the intermediate in the aqueous cleavage of the Ge-Ge bond of GeH-Ge at a corner of a ten-atom cage cut from germanium and capped with H, as on a (111) face (a cluster model of germanium) by water (3 further explicit waters, in pure water, direct path with no adduct; at this point: with the bond broken and a new group on the center) was studied in ωB97M-V/SMD//B3LYP-D4, where its Ge-Ge Wiberg bond order (bond to the leaving group) equals 0.15, its intrinsic atomic orbital charge on the central Ge equals 0.39 e, its intrinsic atomic orbital charge on the leaving Ge equals -0.15 e and its Ge-O Wiberg bond order (new bond) equals 0.28.
Within ωB97M-V/SMD//B3LYP-D4, the first transition state in the aqueous cleavage of the Ge-Ge bond of GeH2(OH)-GeH3 (a cluster model of germanium) by water (helped by H3PO4) (3 further explicit waters, etchant at 1 mol/L, direct path with no adduct; at this point: Ge-O forms, Ge-Ge breaks and H transfer) is found to have a Ge-Ge Wiberg bond order (bond to the leaving group) of 0.18, an intrinsic atomic orbital charge on the central Ge of 1.11 e, an intrinsic atomic orbital charge on the leaving Ge of -0.37 e and a Ge-O Wiberg bond order (forming bond) of 0.69.